{"formula": "Cs2MoI6", "sg": "Fm-3m", "case": "(331) surface", "xc": "r2SCAN+rVV10", "γ_surf [J/m^2]": 0.18}
{"formula": "(331) cubic Laves phase BiAu2 surface", "xc": "r2SCAN", "γ_surf [J/m^2]": 0.74}
{"formula": "(110) C4N4Te surface", "sg": "P2_12_12_1, #19", "xc": "r2SCAN+rVV10", "γ_surf [J/m^2]": 0.19}
{"formula": "LiIO3", "sg": "Pna21", "case": "(100) surface", "xc": "r2SCAN", "γ_surf [J/m^2]": 0.38}